At the HSE06 hybrid DFT level, NbMo3CN [Imm2] (remark: doubtful: it includes the strain energy of another functional's geometry) shows a formation energy of -0.36 eV/atom.
At the MACE-MPA-0 (machine-learned potential) level, Rb4GaI5 [I4] shows a formation energy of -1.40 eV/atom.
According to DFT (PBEsol), GaBP2 [P3m1] has a formation energy of -0.16 eV/atom.
According to PET-OMat-S (machine-learned potential), MoPt2Cu [P4/mmm] has a formation energy of -0.29 eV/atom.
At the r2SCAN meta-GGA level, In6AlAs6Sb [R3m] shows a formation energy of -0.36 eV/atom.
At the r2SCAN+D3(BJ)-ATM level, K2HSeI [P21/m] shows a formation energy of -1.26 eV/atom.
At the r2SCAN meta-GGA level, MgScTi [P4/nmm] shows a formation energy of 0.03 eV/atom.
At the HSE06 hybrid DFT level, WNb [P21/m] shows a formation energy of -0.04 eV/atom.
At the SCAN level, Ta3NbMo2 [P4/mmm] shows a formation energy of -0.14 eV/atom.
According to vdW-DF-cx, AuAgSn4 [P2/m] has a formation energy of 0.00 eV/atom.
According to optB88-vdW, CaPtGe [Imm2] (remark: doubtful: it includes the strain energy of another functional's geometry) has a formation energy of -0.97 eV/atom.
According to HSE06 hybrid DFT, MgPbCdSnTe4 [P2/m] has a formation energy of -0.50 eV/atom.
According to optB88-vdW, Ba3Ca4O7 [Immm] (remark: doubtful: it includes the strain energy of another functional's geometry) has a formation energy of -3.08 eV/atom.
At the r2SCAN+rVV10 level, SnBi2S2Te2 [R3m] shows a formation energy of -0.37 eV/atom.
At the HSE06 hybrid DFT level, Sc6As3TeSe2 [C2/m] shows a formation energy of -1.65 eV/atom.
At the r2SCAN meta-GGA level, ZnCu2SnTe3Se [Cm] shows a formation energy of -0.31 eV/atom.